Computed values

With DFT-r2SCAN, we obtain for an O atom (bonded to 1 In, 1 Ga and 2 Zn; 2.99 Å from the defect) at an O vacancy holding one H (charge +1; as H on metal; the missing O was bonded to 1 In, 1 Ga and 2 Zn; nearest metals Ga at 1.9 Å, Zn at 2.0 Å, Zn at 2.4 Å, In at 2.8 Å and Zn at 3.6 Å) in amorphous multicomponent oxide with In, Ga and Zn cations in a mole ratio of 1:3:6 (remark: such values missed their lab check; a learned potential made the glass) a ¹⁷O quadrupole coupling constant (C_Q) of -2.13 MHz and a η (EFG) of 0.75.